Calculated properties

compound & functional & remark & dissociation energy at 0 K [eV] \\
\hline
gas-phase dissociation Mg(NH2)(OtBu)⁻ → Mg(NH2) + OtBu⁻ & ωB97M-V//ωB97X-D3(BJ) & not checked against measurements & 2.64 \\
gas-phase dissociation AuMe3(PMe3)⁺ → AuMe2(PMe3) + CH3⁺ & ωB97M-V//ωB97X-D3(BJ) & not checked against measurements & 4.69 \\